Ba3P2Se8 [P21/c], Na replacing Ba, reduced coordinates (0.42, 0.52, 0.33), position 4e / r2SCAN+rVV10 with HSE06 band edges / number of unpaired electrons per defect of charge +1 0.00 / number of unpaired electrons per defect of charge 0 1 / number of unpaired electrons per defect of charge -1 0.00
CsNa8B21O36 [I-4], N on O's site, site 8g at 0.07 0.2 0.53 / r2SCAN with HSE06 band edges / number of unpaired electrons per defect of charge +1 0.00 / number of unpaired electrons per defect of charge 0 1 / number of unpaired electrons per defect of charge -1 0.00
chalcopyrite CdSnP2, Cd vacancy / r2SCAN+rVV10 with HSE06 band edges (remark: further charges may be stable) / number of unpaired electrons per defect of charge +2 0.00 / number of unpaired electrons per defect of charge +1 1 / number of unpaired electrons per defect of charge -2 0.00
PbFCl-type NdSF, P replacing S / r2SCAN with HSE06 band edges / number of unpaired electrons per defect of charge +3 0.00 / number of unpaired electrons per defect of charge +1 0.00 / number of unpaired electrons per defect of charge 0 1 / number of unpaired electrons per defect of charge -1 0.00
cubic ZnS, Cu replacing Zn / r2SCAN with HSE06 band edges (remark: further charges may be stable) / number of unpaired electrons per defect of charge 0 1 / number of unpaired electrons per defect of charge -1 0.00
CdIn4As4Se [R3m], In vacancy, Wyckoff position 3a (0, 0, 0.6) / r2SCAN+rVV10 with HSE06 band edges (remark: further charges may be stable) / number of unpaired electrons per defect of charge -2 1
RbSb2 [C2/m], Te replacing Sb, lattice site 4i, frac. coords [0.43, 0, 0.18] / r2SCAN+rVV10 with HSE06 band edges / number of unpaired electrons per defect of charge +1 0.00 / number of unpaired electrons per defect of charge 0 1 / number of unpaired electrons per defect of charge -1 0.00
tetragonal SrTiO3 [I4/mcm], Ni replacing Ti / r2SCAN with HSE06 band edges (remark: further charges may be stable; By its imaginary polar vibration the perfect crystal would distort at 0 K, and these numbers are for the undistorted form) / number of unpaired electrons per defect of charge 0 0.00 / number of unpaired electrons per defect of charge -2 2
AgZnPO4 [P21/c], Mn on Zn's site / r2SCAN with HSE06 band edges (remark: further charges may be stable) / number of unpaired electrons per defect of charge +1 4 / number of unpaired electrons per defect of charge 0 5
Rb2SrThS4 [P2/m], Th vacancy / r2SCAN+rVV10 with HSE06 band edges (remark: further charges may be stable) / number of unpaired electrons per defect of charge +2 0.00 / number of unpaired electrons per defect of charge +1 1 / number of unpaired electrons per defect of charge 0 0.00 / number of unpaired electrons per defect of charge -3 1 / number of unpaired electrons per defect of charge -4 0.00
Ba5Sb4 [Cmce], H interstitial defect / r2SCAN+rVV10 with HSE06 band edges / number of unpaired electrons per defect of charge +1 0.00 / number of unpaired electrons per defect of charge 0 1 / number of unpaired electrons per defect of charge -1 0.00
NaLi3SiO4 [I41/a], Si vacancy / r2SCAN with HSE06 band edges (remark: further charges may be stable) / number of unpaired electrons per defect of charge -3 1 / number of unpaired electrons per defect of charge -4 0.00